Computed values

Calculations on the P-3m1 Co2AlSi2(01-11)/P-4m2 Si3Ge(112) [diamond structure (110)] contact with r2SCAN+rVV10 with HSE06 band edges (remark: this method failed a lab check: a barrier's change between two metals on one substrate) yield an n-type Schottky barrier height of 0.56 eV and a p-type Schottky barrier height of 0.26 eV.
With r2SCAN with HSE06 band edges, we obtain for GaN(0001) with a PtTe2 overlayer (remark: this method failed its lab check) an n-type Schottky barrier height of 0.36 eV and a p-type Schottky barrier height of 2.80 eV.
With r2SCAN with HSE06 band edges, we obtain for 3C-SiC(100) with a Zr2Rh overlayer (remark: this method failed its lab check) an n-type Schottky barrier height of 0.37 eV and a p-type Schottky barrier height of 1.85 eV.
Calculations on the P63/mmc La(0001)/I4/mmm Sr4P2O(001) contact with r2SCAN+rVV10 with HSE06 band edges (remark: this method failed a lab check: a barrier's change between two metals on one substrate) yield an n-type Schottky barrier height of 0.13 eV and a p-type Schottky barrier height of 1.78 eV.
Calculations on Fm-3m VN(100) on Fm-3m SnF3(100) with r2SCAN+rVV10 with HSE06 band edges (remark: this method failed a lab check: a barrier's change between two metals on one substrate) yield an n-type Schottky barrier height of 0.49 eV and a p-type Schottky barrier height of 3.48 eV.
With r2SCAN+rVV10 with HSE06 band edges, we obtain for the I41/amd YSi2(001)/P31c Ge3N4(10-10) contact (remark: this method failed a lab check: a barrier's change between two metals on one substrate) an n-type Schottky barrier height of 1.40 eV and a p-type Schottky barrier height of 2.42 eV.
Calculations on InAs(100) with a Pd overlayer with r2SCAN with HSE06 band edges (remark: this method failed a lab check: a barrier's change between two contacts on one III–V crystal; this method failed a lab check: a barrier's change between two nitrides or other such compounds on Si or Ge) yield an n-type Schottky barrier height of -0.32 eV and a p-type Schottky barrier height of 0.57 eV.
Calculations on the Pm-3m ErMg(100)/P-43m Cu3NbSe4(100) contact with r2SCAN+rVV10 with HSE06 band edges (remark: this method failed a lab check: a barrier's change between two metals on one substrate; 4f levels left out) yield an n-type Schottky barrier height of 0.89 eV and a p-type Schottky barrier height of 1.26 eV.
Calculations on (110)-oriented PtSi contact on (111)-oriented silicon, with boron substituted for silicon at the interface (at a coverage of 1.3 × 10¹⁴ atoms cm⁻²) with HSE06 (remark: an idealized interface; the same calculation in r2SCAN failed its lab check) yield an electron Schottky barrier height of 0.99 eV and a Schottky barrier height to p-type material, φ_Bp of 0.16 eV.
Calculations on Pd-for-Ni substitution at the NiSi/Si interface, NiSi(101) ∥ Si(111) (at a coverage of 1.95 × 10¹⁴ atoms cm⁻²) with HSE06 (remark: a nearly equal site gives another shift; an idealized interface; the same calculation in r2SCAN failed its lab check) yield an electron Schottky barrier height of 0.50 eV and a Schottky barrier height to p-type material, φ_Bp of 0.66 eV.
Calculations on Sc(0001) on a bixbyite-structured In2O3(110) substrate with r2SCAN+rVV10 with HSE06 band edges (remark: the interface didn't stay intact) yield an n-type Schottky barrier height of -0.65 eV.
With r2SCAN+rVV10 with HSE06 band edges, we obtain for the Pnma TiSi(001)/P63mc CdS(11-20) contact (remark: this method failed a lab check: a barrier's change between two metals on one substrate) an n-type Schottky barrier height of -0.02 eV and a p-type Schottky barrier height of 2.21 eV.
Calculations on 4H-SiC(0001) with a LaRu2 overlayer with r2SCAN with HSE06 band edges (remark: this method failed its lab check) yield an n-type Schottky barrier height of 1.07 eV and a p-type Schottky barrier height of 2.07 eV.
With r2SCAN+rVV10 with HSE06 band edges, we obtain for the P63/mcm Y5Si3(0001)/R-3m KLaS2(0001) contact (remark: this method failed a lab check: a barrier's change between two metals on one substrate) an n-type Schottky barrier height of 0.31 eV and a p-type Schottky barrier height of 3.13 eV.
Calculations on the Pnma SrRuO3(010)/P-4m2 InGaP2(001) [zincblende (100)] contact with r2SCAN+rVV10 with HSE06 band edges (remark: this method failed a lab check: a barrier's change between two metals on one substrate) yield an n-type Schottky barrier height of 0.77 eV and a p-type Schottky barrier height of 1.01 eV.
With r2SCAN+rVV10 with HSE06 band edges, we obtain for Fm-3m ZrN(100) on P-3m1 SrMg2Sb2(10-11) (remark: this method failed a lab check: a barrier's change between two metals on one substrate) an n-type Schottky barrier height of 0.12 eV and a p-type Schottky barrier height of 1.18 eV.